Calculated properties

Calculations on an isolated neutral He–Si atom pair (energies in the center-of-mass system, classical scattering by the repulsive branch of the lowest state identified) with scalar-relativistic PBE0 (remark: not checked against measurements) yield a momentum-transfer cross section (at 100 eV) of 1.11 Å², a momentum-transfer cross section (at 300 eV) of 0.484 Å², a momentum-transfer cross section (at 1000 eV) of 0.144 Å² and a momentum-transfer cross section (at 3000 eV) of 0.0413 Å². With scalar-relativistic MP2, we obtain for an isolated neutral Sn–Cs atom pair (energies in the center-of-mass system, classical scattering by the repulsive branch of the lowest state identified) (remark: not checked against measurements) a momentum-transfer cross section (at 100 eV) of 6.14 Å², a momentum-transfer cross section (at 300 eV) of 3.82 Å², a momentum-transfer cross section (at 1000 eV) of 2.15 Å² and a momentum-transfer cross section (at 3000 eV) of 1.14 Å². Calculations on an isolated neutral N–K atom pair (energies in the center-of-mass system, classical scattering by the repulsive branch of the lowest state identified) with scalar-relativistic CCSD(T) (remark: not checked against measurements) yield a momentum-transfer cross section (at 100 eV) of 2.03 Å², a momentum-transfer cross section (at 300 eV) of 1.18 Å², a momentum-transfer cross section (at 1000 eV) of 0.500 Å² and a momentum-transfer cross section (at 3000 eV) of 0.196 Å². Calculations on an isolated neutral Ne–Rh atom pair (energies in the center-of-mass system, classical scattering by the repulsive branch of the lowest state identified) with scalar-relativistic Hartree-Fock (remark: not checked against measurements) yield a momentum-transfer cross section (at 100 eV) of 3.21 Å², a momentum-transfer cross section (at 300 eV) of 1.85 Å², a momentum-transfer cross section (at 1000 eV) of 0.926 Å² and a momentum-transfer cross section (at 3000 eV) of 0.436 Å². Calculations on an isolated neutral B–Y atom pair (energies in the center-of-mass system, classical scattering by the repulsive branch of the lowest state identified) with scalar-relativistic LDA (remark: not checked against measurements) yield a momentum-transfer cross section (at 100 eV) of 2.38 Å², a momentum-transfer cross section (at 300 eV) of 1.33 Å², a momentum-transfer cross section (at 1000 eV) of 0.594 Å² and a momentum-transfer cross section (at 3000 eV) of 0.247 Å². With scalar-relativistic ωB97M-V, we obtain for an isolated neutral O–Ga atom pair (energies in the center-of-mass system, classical scattering by the repulsive branch of the lowest state identified) (remark: not checked against measurements) a momentum-transfer cross section (at 100 eV) of 2.35 Å², a momentum-transfer cross section (at 300 eV) of 1.34 Å², a momentum-transfer cross section (at 1000 eV) of 0.636 Å² and a momentum-transfer cross section (at 3000 eV) of 0.288 Å². Calculations on an isolated pair of neutral Ne and Cs atoms (lowest electronic state found, classical scattering by the repulsive part of the potential, by centre-of-mass energy) with scalar-relativistic PBE0 (remark: not checked against measurements) yield a momentum-transfer cross section (at 100 eV) of 3.61 Å², a momentum-transfer cross section (at 300 eV) of 2.16 Å² and a momentum-transfer cross section (at 1000 eV) of 1.07 Å². Calculations on an isolated neutral Sc–Ba atom pair (energies in the center-of-mass system, classical scattering by the repulsive branch of the lowest state identified) with scalar-relativistic PBE0 (remark: not checked against measurements) yield a momentum-transfer cross section (at 100 eV) of 4.90 Å², a momentum-transfer cross section (at 300 eV) of 2.94 Å², a momentum-transfer cross section (at 1000 eV) of 1.48 Å² and a momentum-transfer cross section (at 3000 eV) of 0.754 Å².